Calculated properties

Formula & Case & Method & Remark & Result \\
\hline
non-crystalline SiO$_{2}$ bearing 4.1 surface OH groups per nm² & reaction (O)2AlCl* + H2O → (O)2Al(OH)* + HCl (co-reactant's ligand exchange; following O-H* + AlCl3 → O-AlCl2* + HCl and then O-H* + O-AlCl2* → (O)2AlCl* + HCl; the grafted Al is bonded to two O and one OH of the surface), cell area 1.45 nm² & RPBE//r2SCAN+rVV10 & not checked against measurements; includes a rearrangement of the surface; one patch of a glass that a learned potential made & binding energy of the reactant to the surface (negative if bound) -0.52 eV \\
H-covered Si(111) & reaction Si(SiH3)4(g) + H* → Si(SiH3)3* + SiH4(g) (exchange with a surface group; the two bonds swap partners) at a surface Si atom, 1.15 nm² cell & rev-vdW-DF2//r2SCAN+rVV10 & not checked against measurements & E$_{ads}$ of the unreacted molecule (negative = bound) -0.37 eV; E$_{rxn}$ (separated products vs. separated reactants) -0.44 eV; reaction energy from separated reactants to adsorbed products, before desorption -0.55 eV; desorption energy of the gaseous product 0.11 eV \\
(01$\bar{1}$2) surface of α-AlF$_{3}$ at its pentacoordinate site & ligand transfer F* + Al(C2H5)3 → C2H5* + AlF(C2H5)2, which hands C2H5 to a top Al atom (originally bonded to 5 F), 1.92 nm² supercell & r2SCAN+rVV10 & not checked against measurements & adsorption energy E$_{ads}$ prior to reaction, with negative values for exothermic adsorption -2.32 eV; reaction energy from the separated reactants to the adsorbed products, before desorption -1.46 eV; E$_{rxn}$ for the most stable form of the surface found, isolated reactants to isolated products 0.36 eV \\
(0001)-oriented β-Si$_{3}$N$_{4}$ covered by OH and NH species at respective areal densities of 6.0 and 6.0 per nm² & etch step (*N)2Si(OH)2 + H2O(g) → (*N)Si(OH)3 + *NH (H2O breaking the Si-N back bond; once the site has reacted with 1 H2O; the site also has a dative bond to *NH2), cell area 1.50 nm² & HSE06-D3(BJ)//r2SCAN+rVV10 & not checked against measurements; the surface is metastable, as it has a lower form & adsorption energy ΔE$_{ads}$ of the unreacted species (more negative = more strongly bound) -0.74 eV \\
clean InP(111)A-2×2 & reaction H2O(g) → OH* + H* (dissociative adsorption; OH goes to the In atom and H to the P atom) at two bonded surface atoms (bare In and bare P), 1.80 nm² cell & RPBE//r2SCAN+rVV10 & not checked against measurements & E$_{ads}$ of the unreacted molecule (negative = bound) -0.16 eV; ΔE$_{rxn}$ from the separated reactants to the product 0.03 eV \\
ZrF$_{4}$($\bar{1}$11) in the β phase & ligand transfer F* + Ga(CH3)3 → CH3* + GaF(CH3)2, which hands CH3 to a top Zr atom (originally bonded to 6 F), 1.80 nm² supercell & rev-vdW-DF2//r2SCAN+rVV10 & not checked against measurements & adsorption energy E$_{ads}$ prior to reaction, with negative values for exothermic adsorption -0.47 eV; reaction energy at infinite separation of both reactants and products 1.10 eV; reaction energy from the separated reactants to the adsorbed products, before desorption -0.31 eV; product desorption energy 1.41 eV \\
ZnF$_{2}$(110) & ligand transfer F* + Hacac → acac* + HF, which hands acac to a top Zn atom (originally bonded to 5 F), 1.65 nm² supercell & ωB97M-V//r2SCAN+rVV10 & not checked against measurements & adsorption energy E$_{ads}$ prior to reaction, with negative values for exothermic adsorption -1.74 eV; reaction energy from the separated reactants to the adsorbed products, before desorption -0.83 eV; E$_{rxn}$ for the most stable form of the surface found, isolated reactants to isolated products -0.49 eV \\
clean β2(2×4) reconstruction of InAs(001) & reaction Sb(CH3)3(g) → Sb(CH3)2* + CH3* (dissociative adsorption) at the two atoms of one dimer (bare As and bare As), one of the top dimers, in-plane cell area 2.96 nm² & HSE06-D3(BJ)//r2SCAN+rVV10 & not checked against measurements; the adsorbed state is at another site & E$_{ads}$ of the unreacted molecule (negative = bound) -1.38 eV \\
clean bixbyite Y$_{2}$O$_{3}$(111) surface & etch step *YCl + HCl(g) → *YCl-Cl + H (on 1 O) (HCl splitting its H-Cl bond; once the site has reacted with 1 HCl), cell area 1.94 nm² & HSE06-D3(BJ)//r2SCAN+rVV10 & not checked against measurements & adsorption energy ΔE$_{ads}$ of the unreacted species (more negative = more strongly bound) -0.42 eV; reaction energy ΔE$_{r}$ (product relative to isolated reactants) -1.75 eV \\
Ge(111) with every top Ge atom bearing a single H & etch step (*Ge)3GeI + HI(g) → (*Ge)2GeI2 + *GeH (HI breaking the Ge-Ge back bond), 1.25 nm² supercell & r2SCAN+rVV10 & not checked against measurements & adsorption energy E$_{ads}$ prior to reaction, with negative values for exothermic adsorption -0.23 eV; reaction energy relative to the separated reactants, at the most favorable site found 0.66 eV \\
LiF(100) & ligand transfer F* + BFCl2 → Cl* + BF2Cl, which hands Cl to a top Li atom (originally bonded to 5 F), 1.18 nm² supercell & RPBE//r2SCAN+rVV10 & not checked against measurements & adsorption energy E$_{ads}$ prior to reaction, with negative values for exothermic adsorption -0.06 eV; reaction energy at infinite separation of both reactants and products -0.11 eV; reaction energy from the separated reactants to the adsorbed products, before desorption -0.03 eV; product desorption energy -0.07 eV \\
unpassivated Au(111) surface & reaction N2H4 → NHNH2* + H* (dissociative adsorption), 1.16 nm² supercell & r2SCAN+rVV10 & not checked against measurements & E$_{ads}$ of the unreacted molecule (negative = bound) -0.87 eV; ΔE$_{rxn}$ from the separated reactants to the product 0.53 eV; reaction energy relative to the separated reactants, product at the best site found 0.28 eV \\
clean AlN(11-20) & reaction AsH3(g) → AsH2* + H* (dissociative adsorption; AsH2 goes to the Al atom and H to the N atom) at two bonded surface atoms (bare Al and bare N), 1.07 nm² cell & rev-vdW-DF2//r2SCAN+rVV10 & not checked against measurements & binding energy of the reactant to the surface (negative if bound) -0.79 eV; ΔE$_{rxn}$ (separated reactants → product) -1.34 eV \\
hydroxylated monoclinic HfO$_{2}$($\bar{1}$11) with 2.3 terminal OH, 2.3 bridging OH and 2.3 H$_{2}$O per nm² & reaction O-H* + GaMe3 → O-GaMe2* + CH4 (first ligand exchange), 1.31 nm² supercell & HSE06-D3(BJ)//r2SCAN+rVV10 & not checked against measurements; other bonds change too & E$_{ads}$ of the unreacted molecule (negative = bound) -1.11 eV \\
pristine GaAs(110) surface & reaction MeOH → OMe* + H* (dissociative adsorption), 1.35 nm² supercell & RPBE//r2SCAN+rVV10 & not checked against measurements & E$_{ads}$ of the unreacted molecule (negative = bound) -0.31 eV; ΔE$_{rxn}$ from the separated reactants to the product 0.56 eV; reaction energy relative to the separated reactants, product at the best site found 0.10 eV \\
fluorinated wurtzite ZnO(10$\bar{1}$0) with 11.9 F/nm² & ligand transfer F* + CH3OH → OCH3* + HF, which hands OCH3 to a top Zn atom (originally bonded to 4 F and 1 O), 1.34 nm² supercell & rev-vdW-DF2//r2SCAN+rVV10 & not checked against measurements; the surface is metastable, as it has a lower form & adsorption energy E$_{ads}$ prior to reaction, with negative values for exothermic adsorption -0.76 eV; reaction energy at infinite separation of both reactants and products -0.09 eV; reaction energy from the separated reactants to the adsorbed products, before desorption -0.38 eV; product desorption energy 0.29 eV \\